Simulation summary

- La5P4S (space group No. 139): SevenNet-0 (machine-learned potential) modulus of rigidity (Hill average) 31.08 GPa, E_VRH 81.26 GPa, C11 107.8 GPa, C12 63.18 GPa, C13 38.07 GPa, C33 137.9 GPa
- CaAs2 (calcium arsenide) (space group No. 11): r2SCAN meta-GGA modulus of rigidity (Hill average) 32.47 GPa, E_VRH 80.29 GPa, Poisson's ratio νH in the Hill approximation 0.236, isotropic aggregate VP 4.545 km s⁻¹, transverse acoustic velocity vT in polycrystalline form 2.671 km s⁻¹, Debye temperature from elastic wave velocities 309.5 K
- Zr3TiV8N4 (zirconium titanium vanadium nitride) (space group No. 107): PET-OMat-S (machine-learned potential) modulus of rigidity (Hill average) 75.14 GPa, E_VRH 199.7 GPa, highest phonon frequency at q = 0 for the cell used in the calculation 564.7 cm-1, mixing energy relative to TiV2N and ZrV2N in the P4/nmm structure 18.79 meV/atom, Poisson's ratio νH in the Hill approximation 0.329, isotropic aggregate VP 6.825 km s⁻¹
- La3Bi2S (lanthanum bismuth sulfide) (space group No. 164): MACE-MPA-0 (machine-learned potential) modulus of rigidity (Hill average) 27.43 GPa, E_VRH 69.69 GPa, C11 82.14 GPa, C12 30.67 GPa, C13 38.33 GPa, C33 76.57 GPa
- Co-Pt-Ni compound Co2Pt6Ni (space group No. 69): MACE-MPA-0 (machine-learned potential) modulus of rigidity (Hill average) 89.28 GPa, E_VRH 238.9 GPa, Poisson's ratio νH in the Hill approximation 0.338, isotropic aggregate VP 4.579 km s⁻¹, transverse acoustic velocity vT in polycrystalline form 2.265 km s⁻¹, Debye temperature from elastic wave velocities 312.0 K
- Y4ZnPdAu2Al8 (space group No. 8): PET-MAD-S 1.6 (machine-learned potential) modulus of rigidity (Hill average) 57.49 GPa, E_VRH 141.7 GPa, highest phonon frequency at q = 0 for the cell used in the calculation 355.7 cm-1, mixing energy relative to Y2PdAuAl4 and Y2ZnAuAl4 in the Amm2 structure -3.929 meV/atom, Poisson's ratio νH in the Hill approximation 0.232, isotropic aggregate VP 5.175 km s⁻¹
- HfZr2SnO8 (space group P-42m): r2SCAN meta-GGA modulus of rigidity (Hill average) 48.95 GPa, E_VRH 137.2 GPa, mixing energy relative to Zr3SnO8 and Hf3SnO8 in the P-43m structure 0.481 meV/atom, Poisson's ratio νH in the Hill approximation 0.401, isotropic aggregate VP 6.270 km s⁻¹, transverse acoustic velocity vT in polycrystalline form 2.548 km s⁻¹
- Rb-K-Li-Bi compound Rb3K2LiBi2 (space group No. 166): rev-vdW-DF2 modulus of rigidity (Hill average) 5.23 GPa, E_VRH 13.57 GPa, C11 24.16 GPa, C12 8.35 GPa, C13 2.11 GPa, C33 26.53 GPa
- Zr5Ti3Se8 (zirconium titanium selenide) (space group No. 8): PET-MAD-S 1.6 (machine-learned potential) modulus of rigidity (Hill average) 60.27 GPa, E_VRH 150.7 GPa, highest phonon frequency at q = 0 for the cell used in the calculation 258.6 cm-1, Poisson's ratio νH in the Hill approximation 0.250, isotropic aggregate VP 5.272 km s⁻¹, transverse acoustic velocity vT in polycrystalline form 3.044 km s⁻¹
- LaBiO2Se (space group No. 11): DFT (PBEsol) modulus of rigidity (Hill average) 19.75 GPa, E_VRH 54.73 GPa, Poisson's ratio νH in the Hill approximation 0.385, isotropic aggregate VP 3.788 km s⁻¹, transverse acoustic velocity vT in polycrystalline form 1.636 km s⁻¹
- Mg-Ni compound MgNi3 (space group No. 115): PET-OMat-S (machine-learned potential) modulus of rigidity (Hill average) 65.50 GPa, E_VRH 169.4 GPa, C11 232.2 GPa, C12 76.44 GPa, C13 102.1 GPa, C33 202.6 GPa
- HfZr3N4 (hafnium zirconium nitride) (space group No. 123): PET-OMAD-S (machine-learned potential) modulus of rigidity (Hill average) 139.5 GPa, E_VRH 353.0 GPa, C11 427.1 GPa, C12 223.2 GPa, C13 101.3 GPa, C33 552.8 GPa